DFT results

a substrate-free film of 6 cation layers cut parallel to (001) from crystalline TiO$_2$ of the α-PbO$_2$ structure type (Pbcn) (hkl for a 4.5 × 5.5 × 4.9 Å cell, 2×1 in-plane cell, +3 H$_2$O per face per 50 Å²) was studied in r2SCAN+rVV10 (remark: not checked against measurements), where its mean metal–ligand bond length of surface OH species attached to 2 metal centres equals 2.02 angstrom, its average net charge from Bader analysis of surface OH attached to 2 metal centers equals -0.62 e, its average metal–H$_2$O bond length of surface μ_1-H$_2$O equals 2.15 angstrom and its ⟨q$_{Bader}$⟩ of μ_1-H$_2$O at the surface equals 0.03 e.